DFT results

Task: estimate the r2SCAN+D3(BJ) result for hafnium triselenide (HfSe₃) in P2₁/m, #11 (-2% biaxial strain in the (001) plane).
Answer: volume 22.7 Å³ per atom

Q: What does r2SCAN+SOC give for Ag8In2SnPbSb4 in Cmmm?
A: The calculated band gap is 0.00 eV.

Q: What does PBEsol give for Zn2STe in I-42d?
A: The elastic constant C13 is 51.08 GPa, the elastic constant C33 is 86.29 GPa, the elastic constant C44 is 40.08 GPa, the Poisson's ratio (Hill average) is 0.301, the longitudinal speed of sound in a polycrystal is 4.410 km/s and the transverse speed of sound in a polycrystal is 2.353 km/s.

Task: estimate the PBEsol result for Nb₄WCr₃N₄ in Amm2, #38.
Answer: volume 11.2 Å³ per atom

Task: estimate the WC result for Ni₅Cu₃ in R-3m, #166.
Answer: calculated band gap 0.00 eV

Q: What does PET-OMat-S (machine-learned potential) give for Ti₃In₂ in R-3m, #166?
A: The shear modulus (Hill average) is 34.61 GPa, the Young's modulus (Hill average) is 92.60 GPa, the elastic constant C11 is 168.9 GPa, the elastic constant C12 is 77.46 GPa, the elastic constant C13 is 53.54 GPa and the elastic constant C33 is 153.8 GPa.

Task: estimate the r2SCAN+D3(BJ) result for C₁₄H₁₈Br₂N₂Pd in P-1, #2 (at 6 GPa).
Answer: longest distance from C to its first shell of neighbours 1.479 Å and change in volume -20.11 %

Task: estimate the mBEEF result for MgBeSi₂As₄ in I-4, #82 (-3% biaxial strain in the (001) plane, other dimensions held) (remark: doubtful).
Answer: mean electron effective mass 0.35 electron masses

Q: What does r2SCAN give for Ta₈Zn in I4/mmm, #139?
A: The volume is 17.7 Å³ per atom.

Q: What does PBEsol+D3 give for C₅H₄P₂O₃Te₂ in P-1, #2?
A: The mean electron effective mass is 3.26 electron masses.

Task: estimate the HSE06+D3(BJ) result for Ti₂NbS₃Te₃ in P3m1, #156 (on the lattice of Hf2NbS3Te3).
Answer: calculated band gap 0.00 eV

Q: What does r2SCAN give for ZrNi₇ in P-6m2, #187 (on the lattice of TaNi7)?
A: The mean distance to the nearest neighbour is 2.447 Å and the mean distance from the Zr site to its 12 nearest neighbours is 2.544 Å.

Q: What does PBEsol give for Ti₂CrN₃ in I4/mmm, #139 (-2.25% biaxial strain in the (001) plane)?
A: The density of states within about 0.2 eV of the Fermi level is 0.352 states/eV per atom, the spin polarisation near the Fermi level is -13.14 %, the largest spin moment on one atom is 1.918 μB, the magnetocrystalline anisotropy (positive for an easy axis) is 0.028 meV/atom, the magnetocrystalline anisotropy per volume (positive for an easy axis) is 0.521 MJ/m³ and the orbital moment of the most magnetic element is -0.034 μB.

Task: estimate the PBEsol result for In4GaSb5 in I-4.
Answer: elastic constant C44 28.92 GPa, Poisson's ratio (Hill average) 0.285, Vickers hardness (empirical estimate) 3.353 GPa, longitudinal speed of sound in a polycrystal 3.611 km/s, transverse speed of sound in a polycrystal 1.979 km/s and elastic Debye temperature 204.2 K

Task: estimate the r2SCAN result for Zr₇Te in Fm-3m, #225.
Answer: density of states within about 0.2 eV of the Fermi level 1.073 states/eV per atom

Task: estimate the SCAN result for Ca₃Ga₂O₆ in I4/mmm, #139 (-1% uniaxial strain along [100]).
Answer: volume 12.2 Å³ per atom

Task: estimate the r2SCAN result for Be₈CoIrAl₂ in P-4m2, #115 (+0.5% uniaxial strain along [100]) (remark: doubtful).
Answer: mean electron effective mass 0.37 electron masses

Task: estimate the rev-vdW-DF2 result for AsTe2 in C2/m (-3% uniaxial strain along [100]).
Answer: lattice constant a 16.99 Å, lattice constant b 4.183 Å, lattice constant c 12.86 Å, density 5.972 g/cm³, mean distance to the nearest neighbour 2.712 Å and shortest distance from Te to its first shell of neighbours 2.665 Å

Q: What does PET-OMat-S+D3(BJ) (machine-learned potential) give for Rb2PdH6 in Fm-3m (+1% biaxial strain in the (001) plane, other dimensions held)?
A: The energy relative to the unstrained cell is 0.372 meV/atom and the mean in-plane stress, positive in tension is 0.352 GPa.

Q: What does LDA give for Cd2Sn2AsSb3 in C2?
A: The volume is 31.7 Å³ per atom.

Task: estimate the MACE-MPA-0+D3(BJ) (machine-learned potential) result for CB4Cl6O in R3m (at 0.5 GPa) (remark: doubtful: it relaxed to a cell whose proportions differ from the given one's by over 8%; without LO-TO splitting).
Answer: highest zone-center phonon frequency 2130 cm⁻¹

Q: What does PET-OMAD-S (machine-learned potential) give for Sr₃PtAl₂InSi₂ in Amm2, #38?
A: The formation energy is -0.54 eV per atom.

Task: estimate the rVV10 result for C14H10Cl4FeO2S7 in P-1 (at 4 GPa) (remark: doubtful: the cell isn't fully relaxed; without LO-TO splitting).
Answer: highest zone-center phonon frequency 3151 cm⁻¹

Q: What does GAM give for Co₃Rh₅ in P4/mmm, #123?
A: The net magnetic moment is 1.40 μB per atom.